HSE06 predicts that Hg on the Ga site (HgGa) in wurtzite GaN (charge +1, spin 1, about Cs symmetry, nucleus: Hg with 4 N at 2.12 to 2.29 Å, part of the defect, 2.28 Å from the atom with the most spin) (remark: the isotropic part lacks core polarization) has a smallest principal ¹⁹⁹Hg hyperfine interaction constant by absolute value of -1524 MHz, a Hg-199 hyperfine principal value with the intermediate modulus of -1540 MHz and a largest-magnitude principal value of the ¹⁹⁹Hg hyperfine tensor of -1652 MHz.